Simulation summary

HSE06 hybrid DFT gives C14H12ClNO3 [P-1] a calculated band gap of 3.7 eV. r2SCAN meta-GGA predicts that CuS3O9 [Cc] has a nearest neighbours (S–O) of 1.42 Å and a nearest neighbours (Cu–O) of 1.96 Å.